Q: What does r²SCAN+rVV10 give for the ligand transfer F* + Si(CH3)4 → CH3* + SiF(CH3)3, which hands CH3 to a top Li atom (originally bonded to 5 F) on LiF(100) slab (surface area of 1.18 nm² per cell)?
A: The Bader charge of the reacting Li atom at the transition state is 0.90 e, the Bader charge of the reacting F atom at the transition state is -0.93 e, the Bader charge of the reacting Si atom at the transition state is 3.01 e and the Bader charge of the reacting C atom at the transition state is -0.50 e.